Calculations on the reaction O-[C3H9Si]* + Co(iPr-amd)2 → O-Co(iPr-amd)* + [C3H9Si]iPr-amd (Co(iPr-amd)2 = bis(N,N'-diisopropylacetamidinato)cobalt) at a full inhibitor layer of (dimethylamino)trimethylsilane (bound by SiMe3(NMe2) + H* → SiC3H9* + C2H7N; 2.8 per nm²) on amorphous SiO2 with 4.1 OH per nm² (1.45 nm² cell) with HSE06-D3(BJ)//r²SCAN+rVV10 (remark: not checked against measurements; a higher saddle may lie on the way; from a constrained structure, not a true saddle; one patch of a glass that a learned potential made; the slab has a lower form) yield a transition-state energy (relative to the separated reactants) of 2.22 eV and an activation barrier (from the adsorbed state) of 3.08 eV.
With r²SCAN+rVV10, we obtain for the reaction Hf(NMe2)4 → Hf(NMe2)3* + NMe2* (Hf(NMe2)4 = tetrakis(dimethylamido)hafnium) at a full inhibitor layer of 1-octanethiol (bound by OctSH → C8H17S* + ½ H2; 5.7 per nm²), less one molecule per cell, on clean (0001) surface of ruthenium (1.57 nm² surface unit cell) (remark: not checked against measurements; from a constrained structure, not a true saddle; the inhibitors move aside, over an unknown barrier; the reference layer relaxed to a lower form) a transition-state energy (relative to the separated reactants) of 4.38 eV, an activation barrier (from the adsorbed state) of 5.00 eV and a shift of the transition-state energy by the inhibitor (inhibited less uninhibited surface, each at its best site) of 7.58 eV.
Calculations on the reaction Hf(NMe2)4 → C8H23HfN4* + H* (by C-H scission; Hf(NMe2)4 = tetrakis(dimethylamido)hafnium) at a full inhibitor layer of 1,3-diisopropylimidazol-2-ylidene (bound by IiPr → IiPr*; 1.3 per nm²), less one molecule per cell, on clean (111) surface of copper (1.48 nm² surface unit cell) with rev-vdW-DF2//r²SCAN+rVV10 (remark: not checked against measurements; no path to this product was searched) yield a reaction energy (from the separated reactants to the adsorbed products) of -0.61 eV.
Calculations on bis(acetylacetonato)dioxomolybdenum adsorbed on a full inhibitor layer of (dimethylamino)trimethylsilane (bound by SiMe3(NMe2) → SiC5H14N* + ½ H2; 2.0 per nm²) on clean (110) surface of tungsten (1.48 nm² surface unit cell) with r²SCAN+rVV10 (remark: the inhibitors move aside, over an unknown barrier) yield a shortest distance from the molecule's O to the surface's W of 1.85 Å, a height of the precursor's Mo above the undisturbed layer's top heavy atom of -1.4 Å and a net Bader charge of the adsorbed molecule of -1.99 e.
Calculations on the reaction O-H* + MoF6 → O-MoF5* + HF at a full inhibitor layer of ethanol (bound by EtOH + OH* → C2H5O* + H2O; 5.4 per nm²) on amorphous Al2O3 with 7.2×10¹⁴ OH/cm² (1.11 nm² surface unit cell) with rev-vdW-DF2//r²SCAN+rVV10 (remark: not checked against measurements; from a constrained structure, not a true saddle; one patch of a glass that a learned potential made; the slab has a lower form) yield a shift of the transition-state energy by the inhibitor (inhibited less uninhibited surface, each at its best site) of 0.63 eV.
Calculations on the reaction Ru(tmm)(CO)3 → Ru(tmm)(CO)2* + CO (Ru(tmm)(CO)3 = tricarbonyl(trimethylenemethane)ruthenium) on aminated monoclinic HfO2(001), with 3.8 bridging NH2 and 3.8 bridging OH per nm² (1.06 nm² cell) with r²SCAN+rVV10 (remark: the slab has a lower form) yield a Bader charge of the reacting O atom at the transition state of -1.29 e, a Bader charge of the reacting Ru atom at the transition state of 0.85 e and a Bader charge of the reacting C atom at the transition state of 1.13 e.
With rev-vdW-DF2//r²SCAN+rVV10, we obtain for the reaction CoCp(CO)2 → C7H4CoO2* + H* (by C-H scission; CoCp(CO)2 = dicarbonyl(cyclopentadienyl)cobalt) on clean (0001) surface of cobalt (0.84 nm² surface unit cell) (remark: not checked against measurements; other bonds change too) a reaction energy (from the separated reactants to the adsorbed products, with the surface annealed) of -1.93 eV.
Calculations on the reaction Co(CO)3(NO) → O* + C3CoNO3* at a full inhibitor layer of aniline (bound by aniline → C6H6N* + ½ H2; 4.5 per nm²), less one molecule per cell, on pristine (100) surface of TiN (1.78 nm² surface unit cell) with r²SCAN+rVV10 (remark: not checked against measurements; the top may be a constrained point on the way into the layer) yield a transition-state energy (relative to the separated reactants) of -0.29 eV and a shift of the transition-state energy by the inhibitor (inhibited less uninhibited surface, each at its best site) of 1.66 eV.
With HSE06-D3(BJ)//r²SCAN+rVV10, we obtain for the reaction MoO2(acac)* + H2 → MoHO(OH)(acac)* on amorphous MoO3 with 4.1 OH per nm² (a model of molybdenum's native oxide), carrying the product of O-H* + MoO2(acac)2 → O-MoO2(acac)* + Hacac (1.46 nm² surface unit cell) (remark: not checked against measurements; a structure isn't fully relaxed; one patch of a glass that a learned potential made; the precursor's own reaction is doubtful) an activation barrier (from the adsorbed state) of 1.71 eV.
Calculations on the reaction C6H11O* + H2O → C6H12O + OH* at a full inhibitor layer of 3-hexyne (bound by hexyne + H* → C6H11*; 2.7 per nm²) on a-WO3 surface (4.1 OH nm⁻²) representing the native oxide of tungsten (lateral cell area 1.46 nm², under 10 Pa of gas) with transition-state theory on optB88-vdW//r²SCAN+rVV10 (remark: r2SCAN+rVV10 missed its lab check on layers' densities and losses; one patch of a glass that a learned potential made; the loss may only thin the layer) yield a log10 of the net rate per site in s⁻¹, ignoring competing reactions (150 °C) of -12.9, a log10 of the net rate per site in s⁻¹, ignoring competing reactions (250 °C) of -10.4, a log10 of the net rate per site in s⁻¹, ignoring competing reactions (350 °C) of -8.7 and a log10 of the net rate per site in s⁻¹, ignoring competing reactions (450 °C) of -7.5.
With r²SCAN+rVV10, we obtain for Mo(C6H6)2 adsorbed on bare cubic TaN(100), distorted (1.54 nm² surface unit cell) (remark: a lower, reacted state exists; a structure isn't fully relaxed; the ideal slab's distortion is peculiar to this cell) a shortest distance from the molecule's C to the surface's Ta of 2.37 Å, an elongation of the molecule's most stretched Mo-C bond on adsorption of 8 % and a net Bader charge of the adsorbed molecule of -0.72 e.
Calculations on the reaction MoOCl4 → MoCl4* + O* on (2×1)-reconstructed Si(100) with each dimer capped by one NH2 and one H (NH2 groups all on the same side of the row) (1.18 nm² surface unit cell) with optB88-vdW//r²SCAN+rVV10 (remark: not checked against measurements) yield a reaction energy (from the separated reactants to the adsorbed products, with the surface annealed) of -2.72 eV.
Calculations on MoO2Cl2 adsorbed on a full inhibitor layer of hexanethiol (bound by HexSH → C6H13S* + ½ H2; 5.9 per nm²) on clean (110) surface of molybdenum (1.54 nm² surface unit cell) with r²SCAN+rVV10 (remark: not checked against measurements; it binds more strongly between the inhibitors) yield a molecular adsorption energy (negative if bound) of -0.69 eV.
With rev-vdW-DF2//r²SCAN+rVV10, we obtain for the reaction O-H* + Hf(NMe2)4 → O-Hf(NMe2)3* + HNMe2 (Hf(NMe2)4 = tetrakis(dimethylamido)hafnium) at a full inhibitor layer of (dimethylamino)trimethylsilane (bound by SiMe3(NMe2) + H* → SiC3H9* + C2H7N; 2.5 per nm²) on NH2/OH/NH-terminated amorphous Si2N2O (1.7, 3.4 and 3.4 groups/nm², respectively) (1.18 nm² surface unit cell) (remark: not checked against measurements; from a constrained structure, not a true saddle; its edge-sharing tetrahedra may be unusually reactive; one patch of a glass that a learned potential made; the slab has a lower form) a transition-state energy (relative to the separated reactants) of 3.75 eV, an activation barrier (from the adsorbed state) of 4.30 eV and a shift of the transition-state energy by the inhibitor (inhibited less uninhibited surface, each at its best site) of 4.89 eV.
Calculations on tricarbonyl(trimethylenemethane)ruthenium adsorbed on a full inhibitor layer of (dimethylamino)trimethylsilane (bound by SiMe3(NMe2) → SiC5H14N* + ½ H2; 1.9 per nm²) on clean (111) surface of iridium (1.59 nm² surface unit cell) with transition-state theory on optB88-vdW//r²SCAN+rVV10 (remark: not checked against measurements; it binds more strongly between the inhibitors; rates may be too high at low temperature; with estimated vibrations) yield a Arrhenius activation energy of molecular desorption (250 °C) of 0.66 eV, a log10 of the rate constant of molecular desorption in s⁻¹ (150 °C) of 9.7, a log10 of the rate constant of molecular desorption in s⁻¹ (250 °C) of 11.2 and a log10 of the rate constant of molecular desorption in s⁻¹ (350 °C) of 12.2.
With rev-vdW-DF2//r²SCAN+rVV10, we obtain for the reaction N-H* + HfCl4 → N-HfCl3* + HCl on β-Si3N4(0001) with 6.0 Cl and 6.0 NH per nm² (1.50 nm² cell) (remark: not checked against measurements) a reaction energy (from the separated reactants to the adsorbed products) of 1.78 eV, a reaction energy (from the separated reactants to the separated products) of 1.93 eV and a desorption energy of the gaseous product of 0.15 eV.